Relaxed structures from a DFT study of Cl at the asymmetric 61.9° grain boundary (1 -5 5)/(-7 -1 1) (Σ17) in fluorite CoSi2

They can include metastable forms and reference structures, such as a clean host or a free molecule. Learned potentials proposed many of the starting structures, and made any amorphous part.

The guest in the perfect crystal (ClCo48Si96), relaxed in r2SCAN:
145
Lattice="13.0204 0 0 -4.3401 12.2757 0 -4.3401 -6.1379 11.276" pbc="T T T"
Co 6.537 0.016 0.001
Si 2.439 0.883 0.001
Si 6.482 2.32 0.002
Si -0.03 2.66 0
Co 2.131 3.045 -0.001
Co 8.652 3.09 0
Si 2.177 5.373 0.002
Si 8.655 5.392 0.002
Co 4.338 6.14 0.001
Co 10.845 6.11 0.001
Si 0.013 6.892 0.001
Si 6.498 6.916 0.001
Si -2.135 8.323 0.003
Si 4.34 8.432 0.003
Co -0.037 9.235 0.001
Co 6.519 9.251 0.003
Si 8.66 9.682 0.002
Si 2.188 9.968 0.001
Co -2.188 10.757 0.002
Si 6.162 11.417 0
Si 0.123 11.515 0.003
Co 3.244 -0.047 1.839
Co -3.214 9.236 1.839
Si 7.575 -0.77 1.894
Co 9.746 0.01 1.888
Si 5.434 0.774 1.887
Si 3.268 2.315 1.91
Si 9.706 2.344 1.878
Co -1.1 3.083 1.888
Co 5.409 3.071 1.883
Si 1.096 3.871 1.921
Si 7.568 3.856 1.888
Si -1.089 5.39 1.893
Si 5.418 5.376 1.889
Co 1.09 6.146 1.879
Co 7.588 6.153 1.886
Si -3.257 6.897 1.888
Si 3.263 6.901 1.887
Si 1.094 8.432 1.888
Si 7.588 8.422 1.912
Co 3.248 9.201 1.88
Si 5.395 9.954 1.923
Si -0.998 9.914 1.964
Si 1.21 -0.855 2.131
Si -1.274 0.901 2.157
Co -0.013 0.01 3.719
Si 4.348 -0.772 3.773
Si 10.817 -0.796 3.789
Co 6.493 0.004 3.762
Si 2.194 0.788 3.776
Si 8.652 0.776 3.778
Si 0.016 2.343 3.789
Si 6.501 2.311 3.766
Co 2.175 3.063 3.757
Co 8.666 3.08 3.76
Si 4.345 3.847 3.77
Si -2.185 3.86 3.777
Si 2.172 5.376 3.768
Si 8.671 5.377 3.767
Co 4.339 6.139 3.77
Co -2.177 6.153 3.762
Si 0.005 6.899 3.763
Si 6.503 6.899 3.771
Si -2.162 8.433 3.773
Si 4.335 8.435 3.768
Co 0.024 9.19 3.799
Co 6.517 9.205 3.758
Si -4.351 9.948 3.777
Si 2.177 9.975 3.763
Co 1.079 -3.066 5.631
Co 7.6 -3.063 5.637
Si 3.249 -2.296 5.638
Si 9.765 -2.3 5.638
Si 1.075 -0.761 5.636
Si 7.588 -0.762 5.64
Co 3.249 0.006 5.631
Co 9.762 -0.006 5.64
Si -1.087 0.769 5.639
Si 5.42 0.771 5.637
Si -3.241 2.292 5.611
Si 3.254 2.303 5.64
Co -1.079 3.073 5.64
Co 5.419 3.072 5.647
Si 1.087 3.838 5.637
Si 7.59 3.842 5.636
Si -1.091 5.375 5.64
Si 5.416 5.377 5.644
Co -5.429 6.143 5.647
Co 1.083 6.133 5.638
Si -3.258 6.91 5.638
Si 3.254 6.909 5.637
Si -5.425 8.438 5.64
Si 1.098 8.431 5.67
Si 2.161 -3.829 7.514
Si 8.697 -3.795 7.489
Co -2.164 -3.074 7.52
Co 4.326 -3.057 7.517
Si 0.005 -2.291 7.504
Si 6.494 -2.275 7.496
Si -2.168 -0.762 7.513
Si 4.328 -0.76 7.513
Co -0.001 0.002 7.509
Co 6.501 0.017 7.516
Si -4.337 0.761 7.513
Si 2.164 0.761 7.504
Si -0.005 2.297 7.513
Si 6.516 2.297 7.508
Co -4.316 3.051 7.48
Co 2.177 3.067 7.521
Si -2.162 3.836 7.512
Si 4.33 3.81 7.499
Si 2.137 5.342 7.49
Si -4.331 5.364 7.507
Co -2.187 6.14 7.516
Si -6.487 6.926 7.499
Si -0.027 6.915 7.496
Co 4.328 6.147 7.557
Si 5.55 5.285 9.147
Si 3.066 7.041 9.116
Si -5.339 3.776 9.313
Si -1.07 -3.823 9.369
Si 5.365 -3.794 9.4
Co 1.07 -3.067 9.392
Co 7.58 -3.053 9.387
Si -3.245 -2.267 9.352
Si 3.228 -2.28 9.386
Si 1.078 -0.762 9.392
Si 7.59 -0.747 9.386
Co -3.251 0.009 9.399
Co 3.248 0.016 9.394
Si -1.077 0.762 9.388
Si 5.422 0.76 9.389
Si -3.246 2.294 9.394
Si 3.246 2.285 9.371
Co -1.092 3.062 9.399
Co 5.466 3.099 9.441
Si 1.056 3.816 9.353
Si -1.105 5.368 9.386
Co -5.436 6.09 9.44
Co 1.066 6.148 9.387
Si -3.246 6.912 9.388
Cl 8.359 -5.916 11.275
Si 4.309 -5.32 11.274
Si -0.014 -2.293 11.274
Si 6.453 -2.287 11.273

The guest in the perfect crystal (ClCo48Si96), relaxed in r2SCAN:
145
Lattice="13.0204 0 0 -4.3401 12.2757 0 -4.3401 -6.1379 11.276" pbc="T T T"
Si 6.488 2.32 0.004
Si 4.343 3.852 0.002
Si 8.657 5.387 0.005
Si 0.009 6.886 0.002
Si 6.497 6.899 0.004
Si -2.126 8.41 0.004
Co 0.027 9.189 0.028
Si 2.192 9.974 0.003
Si 0.043 11.477 0.004
Cl -0.067 0.047 0.111
Si 7.577 -0.762 1.887
Co 3.235 0.003 1.856
Co 9.772 0 1.87
Si 5.428 0.774 1.884
Si 3.267 2.334 1.913
Si 9.725 2.33 1.851
Co -1.082 3.063 1.87
Co 5.417 3.076 1.891
Si 1.108 3.863 1.914
Si 7.578 3.85 1.872
Si -1.094 5.386 1.886
Si 5.413 5.381 1.878
Co 1.083 6.134 1.881
Co 7.587 6.146 1.893
Si -3.258 6.902 1.884
Si 3.248 6.913 1.864
Si 1.103 8.426 1.908
Si 7.572 8.418 1.915
Co -3.262 9.227 1.856
Co 3.258 9.212 1.881
Si -1.039 9.944 1.885
Si 5.407 9.946 1.916
Si 1.234 -0.873 2.145
Si -1.252 0.885 2.166
Co -0.002 0.003 3.748
Co 8.689 3.064 3.721
Co 4.32 6.153 3.738
Si 4.342 -0.768 3.76
Si 10.82 -0.796 3.798
Co 6.496 0.014 3.762
Si 2.189 0.797 3.787
Si 8.661 0.769 3.758
Si 0.017 2.34 3.798
Si 6.499 2.309 3.765
Co 2.178 3.073 3.768
Si 4.346 3.844 3.771
Si -2.176 3.853 3.758
Si 2.164 5.382 3.763
Si 8.672 5.379 3.766
Co -2.185 6.146 3.762
Si -0.004 6.905 3.76
Si 6.506 6.9 3.772
Si -2.168 8.436 3.76
Si 4.328 8.442 3.763
Co -0.001 9.208 3.765
Co 6.509 9.199 3.769
Si -4.361 9.949 3.787
Si 2.169 9.981 3.76
Si 7.647 3.801 5.536
Si 3.245 -2.292 5.628
Si 9.752 -2.281 5.633
Si 1.086 -0.768 5.646
Si 7.583 -0.77 5.636
Co 3.259 0.012 5.635
Co 9.749 0.019 5.641
Si -1.09 0.772 5.642
Si 5.422 0.777 5.637
Si -3.266 2.31 5.639
Si 3.264 2.307 5.643
Co -1.107 3.078 5.642
Si 1.066 3.842 5.633
Si -1.085 5.382 5.636
Si 5.363 5.414 5.556
Co 1.091 6.144 5.638
Si -3.263 6.906 5.638
Si 3.253 6.909 5.634
Si -5.425 8.427 5.642
Si 1.077 8.446 5.638
Co -3.264 9.198 5.635
Co 3.252 9.203 5.637
Co 5.453 3.118 5.695
Co 7.559 6.095 5.694
Si 2.167 -3.826 7.516
Si 8.698 -3.797 7.478
Co 4.328 -3.06 7.511
Co -2.171 -3.027 7.509
Si 0.007 -2.285 7.505
Si 6.498 -2.303 7.506
Si 4.328 -0.767 7.517
Si -2.173 -0.736 7.508
Co -0.006 0.006 7.513
Co 6.501 -0.028 7.521
Si -4.349 0.783 7.514
Si 2.159 0.757 7.506
Si 6.501 2.193 7.524
Si -0.031 2.294 7.509
Co -4.411 3.119 7.515
Co 2.131 3.058 7.512
Si -2.186 3.84 7.515
Si 4.23 3.792 7.504
Co 6.522 4.595 7.489
Si 2.139 5.341 7.479
Si -4.239 5.415 7.524
Co -2.145 6.155 7.521
Si 0 6.92 7.507
Si -6.503 7.025 7.502
Co 4.387 6.105 7.554
Si 3.117 7.005 9.129
Si -1.067 -3.796 9.355
Si 5.374 -3.8 9.393
Co 1.075 -3.068 9.392
Co 7.599 -3.097 9.398
Si -3.24 -2.256 9.356
Si 3.234 -2.285 9.386
Si 1.079 -0.764 9.391
Si 7.589 -0.767 9.393
Co -3.263 0.017 9.386
Co 3.251 0.011 9.394
Si -1.087 0.768 9.391
Si 5.418 0.768 9.392
Si -3.258 2.303 9.382
Si 3.223 2.273 9.357
Co -1.104 3.071 9.388
Co 5.439 3.141 9.375
Si 1.048 3.807 9.359
Si -1.086 5.376 9.393
Si 5.438 5.363 9.367
Co -5.487 6.103 9.373
Co 1.113 6.144 9.4
Si -3.256 6.912 9.391
Si -5.358 3.79 9.483
Co 2.159 -6.129 11.269
Si -1.873 -5.268 11.26
Si 4.295 -5.339 11.269
Si -4.344 -3.505 11.273
Co -2.182 -3.092 11.265
Co 4.324 -3.057 11.266
Si 6.467 -2.267 11.269
Si -2.17 -0.76 11.271
Co -0.004 0.004 11.269
Co 6.499 0.009 11.269
Si -0.006 2.3 11.272
Co 2.189 3.089 11.269
Si 4.344 3.524 11.261
Si 1.858 5.264 11.273

The guest in the perfect crystal (ClCo48Si96), relaxed in r2SCAN:
145
Lattice="13.0204 0 0 -4.3401 12.2757 0 -4.3401 -6.1379 11.276" pbc="T T T"
Cl 12.978 0.012 0.014
Co 8.625 3.044 0.047
Co 2.166 3.054 0.002
Si 4.345 3.846 0
Si 2.172 5.382 0.001
Si 8.661 5.392 0
Co 4.341 6.128 0.006
Si 0.005 6.897 0.002
Si -2.13 8.413 0.003
Si 4.334 8.423 0.001
Co 0.012 9.212 0.002
Co 6.514 9.243 0.01
Si 8.678 9.662 0.004
Si 2.185 9.973 0.003
Si 6.196 11.409 0.001
Si 0.039 11.484 0.004
Co 6.528 0.048 0.055
Si 7.579 -0.875 1.883
Co 3.191 -0.013 1.87
Co 9.723 0.059 1.858
Si 5.316 0.731 1.885
Co 7.597 1.538 1.879
Si 3.279 2.333 1.916
Si 9.818 2.394 1.872
Co 5.483 3.024 1.881
Co -1.053 3.065 1.872
Si 1.117 3.874 1.916
Si 7.579 3.959 1.884
Si -1.086 5.385 1.884
Si 5.421 5.368 1.887
Co 1.087 6.14 1.883
Co 7.586 6.181 1.884
Si -3.256 6.906 1.886
Si 3.257 6.887 1.885
Si 1.09 8.429 1.89
Si 7.57 8.436 1.924
Co -3.264 9.225 1.873
Co 3.254 9.169 1.885
Si -1.051 9.941 1.881
Si 5.394 9.957 1.918
Si 1.202 -0.878 2.141
Si -1.246 0.879 2.148
Co -0.027 0.001 3.742
Co 6.537 0.05 3.701
Co 8.636 3.035 3.706
Si 4.351 -0.765 3.765
Si 10.81 -0.786 3.795
Si 2.174 0.794 3.795
Si 0.022 2.338 3.798
Co 2.182 3.073 3.76
Si -2.187 3.849 3.768
Si 4.35 3.841 3.764
Si 2.167 5.384 3.771
Si 8.674 5.371 3.76
Co -2.178 6.132 3.759
Co 4.341 6.126 3.761
Si -0.006 6.911 3.756
Si 6.501 6.911 3.771
Si -2.165 8.428 3.768
Si 4.327 8.425 3.774
Co 0.006 9.214 3.764
Co 6.494 9.222 3.764
Si -4.365 9.943 3.798
Si 2.165 9.983 3.757
Si 8.715 0.742 3.855
Si 6.452 2.343 3.851
Co 7.579 -3.053 5.633
Si 3.247 -2.3 5.635
Si 9.751 -2.294 5.643
Si 1.081 -0.762 5.643
Si 7.579 -0.759 5.634
Co 3.262 0.001 5.632
Si 5.424 0.769 5.632
Si -3.265 2.31 5.632
Si 3.25 2.301 5.647
Co -1.102 3.079 5.635
Si 1.073 3.842 5.634
Si 7.594 3.841 5.637
Si -1.092 5.381 5.646
Si 5.423 5.378 5.639
Co -5.418 6.134 5.633
Co 1.077 6.144 5.632
Si -3.25 6.909 5.643
Si 3.252 6.914 5.627
Si -5.427 8.436 5.637
Co -3.257 9.206 5.635
Co -3.253 -0.003 5.672
Si -1.09 0.776 5.652
Co 5.406 3.083 5.67
Si 1.075 8.441 5.652
Si 2.164 -3.831 7.509
Si 8.687 -3.794 7.483
Co -2.179 -3.066 7.512
Co 4.331 -3.055 7.524
Si -0.009 -2.282 7.487
Si 6.5 -2.283 7.51
Si -2.163 -0.759 7.53
Si 4.329 -0.759 7.519
Co -0.002 0.012 7.513
Co 6.499 0.006 7.51
Si -4.345 0.773 7.528
Si 2.166 0.762 7.505
Si -0.02 2.305 7.512
Si 6.508 2.3 7.523
Co -4.339 3.075 7.508
Co 2.157 3.068 7.515
Si -2.172 3.838 7.519
Si 4.306 3.82 7.502
Si 2.152 5.345 7.468
Si -4.335 5.374 7.513
Co -2.177 6.138 7.531
Co 4.342 6.151 7.537
Si -6.486 6.935 7.48
Si -0.015 6.913 7.502
Si 5.571 5.276 9.144
Si 3.104 7.023 9.129
Si -1.076 -3.805 9.355
Si 5.372 -3.793 9.402
Co 7.582 -3.075 9.413
Co 1.06 -3.048 9.358
Si -3.242 -2.269 9.359
Si 3.236 -2.282 9.39
Si 1.074 -0.754 9.388
Si 7.589 -0.748 9.386
Co -3.256 0.005 9.401
Co 3.247 0.003 9.398
Si -1.082 0.77 9.395
Si 5.422 0.771 9.388
Si -3.252 2.295 9.389
Si 3.225 2.278 9.367
Co -1.094 3.076 9.403
Co 5.416 3.097 9.415
Si -5.385 3.804 9.395
Si 1.059 3.809 9.357
Si -1.102 5.372 9.399
Co -5.441 6.138 9.416
Co 1.111 6.134 9.379
Si -3.253 6.911 9.392
Si 4.337 -5.359 11.17
Si 2.093 -3.792 11.185
Si -1.892 -5.266 11.274
Si -4.336 -3.505 11.271
Si 6.456 -2.268 11.273
Co 6.499 -0.002 11.274
Si 2.156 0.778 11.274

The guest in the perfect crystal (ClCo48Si96), relaxed in r2SCAN:
145
Lattice="13.0204 0 0 -4.3401 12.2757 0 -4.3401 -6.1379 11.276" pbc="T T T"
Cl 0.031 -0.002 0.011
Si 8.629 0.802 0.001
Si 2.472 0.877 0.001
Si 6.483 2.313 0.003
Si -0.009 2.625 0.001
Co 2.155 3.043 0.005
Co 8.656 3.075 0.001
Si 10.798 3.874 0
Si 2.171 5.37 0
Si 8.664 5.391 0.004
Co -2.171 6.151 -0.001
Co 4.328 6.158 0.006
Si 6.497 6.903 -0.001
Si -2.129 8.417 0.001
Si 4.323 8.44 0.005
Co 0.042 9.243 0.05
Co 6.501 9.231 0.005
Co 2.14 12.237 0.054
Si 7.692 -0.72 1.886
Co 3.286 -0.048 1.858
Co 9.818 0.024 1.869
Si 5.427 0.886 1.881
Si 3.273 2.33 1.918
Si 9.72 2.345 1.881
Co -1.087 3.06 1.871
Co 5.415 3.119 1.883
Si 1.101 3.851 1.919
Si 7.578 3.857 1.886
Si -1.095 5.38 1.887
Si 5.412 5.402 1.889
Co 1.083 6.105 1.883
Co 7.582 6.147 1.885
Si -3.264 6.9 1.885
Si 3.248 6.92 1.885
Si 1.089 8.327 1.888
Si 7.553 8.413 1.921
Co -3.298 9.22 1.874
Co 3.184 9.264 1.883
Si -1.149 9.891 1.873
Si 5.387 9.954 1.915
Co 1.07 10.749 1.88
Si 1.235 -0.871 2.149
Si -1.214 0.886 2.139
Co 0.014 0.01 3.741
Co 6.472 -0.037 3.699
Co 0.033 9.252 3.709
Si 10.834 -0.783 3.797
Si 2.198 0.797 3.793
Si 8.658 0.775 3.763
Si 0.012 2.343 3.798
Si 6.503 2.305 3.758
Co 2.173 3.064 3.762
Co 8.664 3.071 3.763
Si -2.186 3.855 3.766
Si 4.341 3.862 3.771
Si 2.167 5.375 3.773
Si 8.676 5.374 3.759
Co -2.17 6.151 3.761
Co 4.326 6.16 3.761
Si -0.003 6.914 3.758
Si 6.5 6.904 3.77
Si -2.164 8.435 3.77
Si 4.317 8.445 3.768
Co 6.485 9.214 3.761
Si -4.376 9.949 3.797
Si 4.294 -0.732 3.857
Si 2.216 9.945 3.851
Si 3.252 -2.299 5.629
Si 9.756 -2.288 5.644
Si 7.581 -0.757 5.634
Co 9.745 0.009 5.633
Si -1.095 0.771 5.641
Si 5.428 0.77 5.631
Si -3.259 2.31 5.639
Si 3.255 2.307 5.645
Co -1.094 3.079 5.636
Co 5.429 3.065 5.632
Si 1.077 3.848 5.634
Si 7.593 3.846 5.649
Si -1.099 5.376 5.646
Si 5.416 5.373 5.629
Co 7.593 6.142 5.632
Co 1.068 6.152 5.633
Si -3.258 6.904 5.645
Si 3.246 6.909 5.637
Si -5.425 8.442 5.636
Si 1.074 8.445 5.641
Co -3.25 9.206 5.634
Co 7.601 -3.07 5.672
Si 1.077 -0.765 5.654
Co 3.238 0.015 5.67
Si 2.16 -3.832 7.519
Si 8.702 -3.809 7.505
Co -2.169 -3.058 7.513
Co 4.325 -3.063 7.507
Si 0.006 -2.294 7.508
Si 6.498 -2.287 7.522
Si -2.179 -0.752 7.509
Si 4.33 -0.762 7.528
Co -0.012 -0.001 7.513
Co 6.505 0.008 7.51
Si -4.344 0.768 7.518
Si 2.15 0.769 7.526
Si -0.003 2.293 7.491
Si 6.507 2.297 7.512
Co -4.344 3.064 7.525
Co 2.167 3.077 7.512
Si -2.176 3.839 7.509
Si 4.322 3.806 7.481
Si -4.336 5.372 7.502
Si 2.134 5.352 7.483
Co -2.174 6.143 7.531
Co 4.326 6.136 7.538
Si -6.505 6.942 7.465
Si -0.017 6.913 7.512
Si 5.563 5.265 9.129
Si 3.096 7.013 9.143
Si -1.071 -3.799 9.357
Si 5.372 -3.793 9.395
Co 1.081 -3.067 9.399
Co 7.591 -3.085 9.414
Si -3.24 -2.268 9.362
Si 3.239 -2.285 9.385
Si 1.068 -0.762 9.397
Si 7.583 -0.759 9.388
Co -3.262 0.007 9.399
Co 3.242 0.005 9.4
Si -1.088 0.761 9.386
Si 5.418 0.76 9.386
Si -3.249 2.294 9.395
Si 3.227 2.279 9.363
Co -1.073 3.055 9.362
Co 5.424 3.087 9.414
Si -5.385 3.802 9.402
Si 1.064 3.814 9.354
Si -1.097 5.372 9.394
Co 1.088 6.148 9.416
Co -5.463 6.151 9.379
Si -3.249 6.913 9.397
Si -2.106 3.802 11.186
Si -4.349 5.371 11.172
Si -0.006 -2.275 11.272
Si -4.333 0.757 11.274
Si 4.323 3.516 11.273
Si 1.88 5.275 11.274

The guest in the perfect crystal (ClCo48Si96), relaxed in r2SCAN:
145
Lattice="13.0204 0 0 -4.3401 12.2757 0 -4.3401 -6.1379 11.276" pbc="T T T"
Co 6.504 0.045 0
Cl 13.016 0.004 0
Si 8.637 0.811 -0.001
Si 2.464 0.851 0.001
Si 6.478 2.334 0.002
Si -0.015 2.611 0
Co 2.146 3.016 -0.001
Co 8.655 3.087 0.001
Si 4.33 3.858 -0.001
Si 10.796 3.864 -0.001
Si 2.171 5.267 0.002
Si 8.64 5.39 0.002
Co 10.806 6.13 0.001
Co 4.271 6.187 0.001
Si -0.098 6.846 0
Si 6.488 6.908 0
Co 2.162 7.679 0.001
Si -2.121 8.415 0.003
Si 4.439 8.474 0.003
Co 0.075 9.155 0
Co 6.555 9.247 0.003
Si 8.702 9.67 0.002
Si 2.195 10.087 0
Si 6.214 11.419 0.001
Si 0.04 11.471 0.002
Co 1.118 6.183 1.828
Co 3.224 9.163 1.827
Si 7.582 -0.766 1.886
Co 3.241 -0.016 1.867
Co 9.771 0.003 1.871
Si 5.425 0.786 1.888
Si 3.266 2.322 1.918
Si 9.711 2.339 1.878
Co -1.085 3.062 1.871
Co 5.407 3.093 1.88
Si 1.098 3.875 1.913
Si 7.573 3.853 1.888
Si -1.089 5.382 1.886
Si 5.407 5.385 1.884
Co 7.569 6.148 1.882
Si -3.271 6.9 1.889
Si 7.582 8.423 1.92
Co -3.243 9.227 1.869
Si -1.035 9.94 1.875
Si 5.393 9.95 1.914
Si 3.306 6.872 1.973
Si 1.046 8.468 1.985
Si 1.232 -0.872 2.144
Si -1.245 0.88 2.139
Co -0.006 0.005 3.734
Si 4.348 -0.761 3.774
Si 10.822 -0.786 3.8
Co 6.511 -0.002 3.751
Si 2.19 0.803 3.788
Si 8.666 0.779 3.771
Si 0.008 2.335 3.8
Si 6.498 2.306 3.757
Co 2.159 3.084 3.756
Co 8.667 3.08 3.756
Si -2.184 3.847 3.771
Si 4.34 3.845 3.772
Si 2.166 5.385 3.766
Si 8.674 5.381 3.758
Co -2.165 6.139 3.753
Co 4.35 6.132 3.8
Si -0.001 6.907 3.754
Si 6.504 6.905 3.773
Si -2.172 8.43 3.776
Si 4.325 8.439 3.765
Co -0.015 9.219 3.797
Co 6.492 9.213 3.758
Si -4.366 9.945 3.79
Si 2.17 9.978 3.752
Co 7.588 -3.056 5.627
Si 3.237 -2.287 5.65
Si 9.755 -2.293 5.638
Si 1.091 -0.771 5.627
Si 7.583 -0.758 5.639
Co 3.256 0.012 5.638
Co 9.753 0.003 5.65
Si -1.092 0.774 5.634
Si 5.428 0.767 5.636
Si -3.26 2.305 5.623
Si 3.247 2.308 5.64
Co 5.415 3.066 5.638
Si 1.076 3.844 5.638
Si 7.576 3.851 5.623
Si -1.095 5.378 5.64
Co -5.423 6.149 5.638
Co 1.074 6.142 5.629
Si -3.252 6.904 5.638
Si 3.248 6.913 5.642
Si -5.432 8.444 5.641
Co -3.264 9.202 5.64
Co -1.091 3.079 5.65
Si 5.43 5.368 5.654
Si 1.079 8.443 5.657
Si 2.158 -3.833 7.523
Si 8.687 -3.802 7.479
Co -2.182 -3.053 7.521
Co 4.326 -3.058 7.521
Si -0.001 -2.293 7.502
Si 6.496 -2.289 7.504
Si -2.175 -0.753 7.515
Si 4.332 -0.756 7.522
Co 0.009 -0.006 7.479
Co 6.512 0.003 7.525
Si -4.343 0.768 7.522
Si 2.164 0.766 7.501
Si -0.014 2.301 7.515
Si 6.505 2.294 7.505
Co -4.357 3.08 7.48
Co 2.153 3.076 7.522
Si -2.171 3.839 7.523
Si 4.316 3.808 7.487
Si -4.333 5.376 7.505
Si 2.142 5.352 7.481
Co -2.17 6.134 7.526
Co 4.333 6.144 7.544
Si -6.49 6.942 7.487
Si -0.015 6.917 7.505
Si 5.571 5.269 9.135
Si 3.095 7.021 9.137
Si -1.035 0.732 9.304
Si -3.295 2.331 9.295
Si -1.074 -3.816 9.361
Si 5.37 -3.798 9.4
Co 7.594 -3.074 9.405
Co 1.067 -3.046 9.396
Si -3.244 -2.263 9.361
Si 3.234 -2.284 9.387
Si 1.066 -0.754 9.396
Si 7.589 -0.754 9.392
Co 3.227 0.01 9.396
Si 5.408 0.763 9.388
Si 3.239 2.285 9.362
Co 5.436 3.09 9.411
Si -5.376 3.804 9.401
Si 1.054 3.812 9.363
Si -1.097 5.371 9.393
Co -5.44 6.122 9.41
Co 1.091 6.141 9.406
Si -3.255 6.924 9.387
Co -3.224 0.045 9.451
Co -1.116 3.024 9.45
